First-principles data

When a Zn atom (bonded to 4 O; 2.60 Å from the defect) at interstitial H (charge +1; as a hydroxyl; nearest metals Zn at 2.5 Å, Zn at 2.6 Å, Zn at 2.6 Å, In at 2.7 Å and In at 3.2 Å) in low-density amorphous InGaZnO4 (5.24 g/cm³) is calculated with r²SCAN (remark: not checked against measurements; a learned potential made the glass; includes a lasting rearrangement of the glass; without the cell's charged background, about 0.2 eV higher per unit of positive charge; with the core hole its sign may differ), the initial-state Zn 1s binding-energy shift (relative to its element's mean in the defect-free film) is -0.12 eV and the initial-state Zn 1s binding-energy shift (relative to the same atom without the defect) is 0.23 eV.